DFT results

low-density non-crystalline InGaZnO4 (mass density 4.75 g/cm³), H atom (neighbours In at 1.79 Å (which has 4 O), In at 2.13 Å (5 O); nearest O at 2.63 and 2.78 Å) at an O vacancy holding two H (charge 0; as two H on metals; the missing O was bonded to 2 In, 1 Ga and 1 Zn; nearest metals In at 2.0 Å, Ga at 2.3 Å, In at 2.5 Å, Zn at 2.5 Å and Zn at 3.4 Å); HSE06 on r2SCAN geometries (remark: such values missed their lab check, which had only other elements; a learned potential made the glass); NQCC C_Q for ²H: 0.059 MHz; asymmetry parameter η of the electric field gradient tensor: 0.24
amorphous In-Ga-Zn oxide (In:Ga:Zn = 1:3:6), H atom (neighbours Zn at 1.79 Å (which has 3 O), In at 1.92 Å (4 O); nearest O at 2.84 and 2.86 Å) at an O vacancy holding one H (charge +1; as H on metal; the missing O was bonded to 1 In and 2 Zn; nearest metals Zn at 1.9 Å, In at 2.1 Å, Zn at 2.4 Å, Zn at 3.0 Å and Zn at 3.0 Å); HSE06 on r2SCAN geometries (remark: such values missed their lab check, which had only other elements; a learned potential made the glass); NQCC C_Q for ²H: 0.036 MHz; asymmetry parameter η of the electric field gradient tensor: 0.77
amorphous oxide with a metal composition of In:Ga:Zn = 1:1:2, H atom (of a hydroxyl; nearest O at 0.969 and 2.32 Å; its O has Ga at 2.04 Å (which has 5 O), Zn at 2.12 Å (4 O), Zn at 2.16 Å (4 O)) at interstitial H (charge -1; as a hydroxyl; nearest metals Ga at 2.3 Å, Zn at 2.4 Å, Zn at 2.5 Å, Zn at 2.5 Å and In at 3.1 Å); DFT-r2SCAN (remark: such values missed their lab check, which had only other elements; a learned potential made the glass; it may ionize in a larger cell; metals trap two of the electrons, and in HSE06 such forms are almost never as stable as charge +1); NQCC C_Q for ²H: 0.295 MHz; asymmetry parameter η of the electric field gradient tensor: 0.02
amorphous oxide with a metal composition of In:Ga:Zn = 2:1:1, H atom (of a hydroxyl; nearest O at 0.976 and 2.07 Å; its O has In at 2.14 Å (which has 5 O), In at 2.35 Å (6 O), In at 2.41 Å (6 O)) at interstitial H (charge -1; as a hydroxyl; nearest metals In at 2.4 Å, In at 2.6 Å, Zn at 2.6 Å, In at 2.6 Å and In at 3.3 Å); LAK on r2SCAN geometries (remark: such values missed their lab check, which had only other elements; a learned potential made the glass; it may ionize in a larger cell; metals trap two of the electrons, and in HSE06 such forms are almost never as stable as charge +1); NQCC C_Q for ²H: 0.263 MHz; asymmetry parameter η of the electric field gradient tensor: 0.01
amorphous In-Ga-Zn oxide (In:Ga:Zn = 1:3:2), H atom (neighbours In at 1.79 Å (which has 3 O), In at 1.79 Å (5 O); nearest O at 2.36 and 2.54 Å) at an O vacancy holding two H (charge 0; as two H on metals; the missing O was bonded to 2 In, 1 Ga and 1 Zn; nearest metals In at 1.6 Å, Ga at 1.8 Å, Zn at 2.7 Å, In at 3.3 Å and Ga at 3.8 Å); LAK on r2SCAN geometries (remark: such values missed their lab check, which had only other elements; a learned potential made the glass; the structure isn't a minimum in HSE06; includes a lasting rearrangement of the glass); NQCC C_Q for ²H: 0.084 MHz; asymmetry parameter η of the electric field gradient tensor: 0.34
amorphous oxide with a metal composition of In:Ga:Zn = 2:2:1, H atom (of a hydroxyl; nearest O at 0.971 and 2.17 Å; its O has Zn at 1.99 Å (which has 4 O), In at 2.16 Å (6 O), In at 2.51 Å (6 O)) at interstitial H (charge +1; as a hydroxyl; nearest metals Zn at 2.3 Å, In at 2.5 Å, Zn at 2.6 Å, In at 2.6 Å and In at 2.8 Å); LAK on r2SCAN geometries (remark: such values missed their lab check, which had only other elements; a learned potential made the glass); NQCC C_Q for ²H: 0.277 MHz; asymmetry parameter η of the electric field gradient tensor: 0.06
amorphous In-Ga-Zn oxide (In:Ga:Zn = 4:1:1), H atom (neighbours In at 1.85 Å (which has 4 O), In at 2.09 Å (5 O); nearest O at 2.79 and 2.82 Å) at interstitial H (charge -1; as H on metal; nearest metals In at 1.9 Å, In at 2.1 Å, In at 2.9 Å, In at 3.0 Å and Zn at 3.4 Å); HSE06 on r2SCAN geometries (remark: such values missed their lab check, which had only other elements; a learned potential made the glass; usually not the lowest form at this charge); NQCC C_Q for ²H: 0.061 MHz; asymmetry parameter η of the electric field gradient tensor: 0.11
amorphous In-Ga oxide (In:Ga = 1:5), H atom (neighbours Ga at 1.53 Å (which has 3 O); nearest O at 2.23 and 2.44 Å) at an O vacancy holding one H (charge +1; as H on metal; the missing O was bonded to 3 Ga; nearest metals Ga at 2.0 Å, Ga at 2.2 Å, Ga at 2.7 Å, Ga at 3.0 Å and Ga at 3.3 Å); DFT-r2SCAN (remark: such values missed their lab check, which had only other elements; a learned potential made the glass; includes a lasting rearrangement of the glass); NQCC C_Q for ²H: 0.077 MHz; asymmetry parameter η of the electric field gradient tensor: 0.17
amorphous In-Ga oxide (In:Ga = 3:1), H atom (of a hydroxyl; nearest O at 0.967 and 2.02 Å; its O has In at 2.15 Å (which has 6 O), In at 2.27 Å (5 O)) at interstitial H (charge -1; as a hydroxyl; nearest metals In at 2.5 Å, In at 2.7 Å, In at 2.7 Å, In at 2.7 Å and In at 2.8 Å); HSE06 on r2SCAN geometries (remark: such values missed their lab check, which had only other elements; a learned potential made the glass; it may ionize in a larger cell; metals trap two of the electrons, and in HSE06 such forms are almost never as stable as charge +1); NQCC C_Q for ²H: 0.294 MHz; asymmetry parameter η of the electric field gradient tensor: 0.07
amorphous oxide with a metal composition of In:Ga:Zn = 1:4:1, H atom (of a hydroxyl; nearest O at 0.969 and 2.34 Å; its O has Ga at 1.92 Å (which has 5 O), Ga at 2.02 Å (4 O)) at interstitial H (charge -1; as a hydroxyl; nearest metals Ga at 2.4 Å, Ga at 2.5 Å, Ga at 2.9 Å, In at 3.1 Å and Ga at 3.3 Å); DFT-r2SCAN (remark: such values missed their lab check, which had only other elements; a learned potential made the glass; metals trap two of the electrons, and in HSE06 such forms are almost never as stable as charge +1); NQCC C_Q for ²H: 0.291 MHz; asymmetry parameter η of the electric field gradient tensor: 0.05
a-In2O3, H atom (neighbours In at 1.86 Å (which has 5 O), In at 2.34 Å (5 O); nearest O at 2.67 and 2.82 Å) at an O vacancy holding one H (charge +1; as H on metal; the missing O was bonded to 3 In; nearest metals In at 2.3 Å, In at 2.7 Å, In at 2.8 Å, In at 2.8 Å and In at 3.6 Å); LAK on r2SCAN geometries (remark: such values missed their lab check, which had only other elements; a learned potential made the glass); NQCC C_Q for ²H: 0.038 MHz; asymmetry parameter η of the electric field gradient tensor: 0.37